First-principles data

With HSEsol, we obtain for Cl₃FeRb in P6₃/mmc, No. 194 ((0001) biaxial strain, ε = +1%) a calculated VBM–CBM gap of 2.8 eV.
With RPBE, we obtain for Zr3Ga2 in P4/mbm (on the lattice of Nb3Ga2) a calculated VBM–CBM gap of 0.0 eV.
With GW (G0W0@LDA), we obtain for rutile-type ZrO2 in P42/mnm a calculated VBM–CBM gap of 5.2 eV. As measured, ZrO2 (phase not stated) has a band gap of 5.8 eV.
With r²SCAN, we obtain for Al₂GaInO₆ in P-6m2, No. 187 a calculated VBM–CBM gap of 2.4 eV.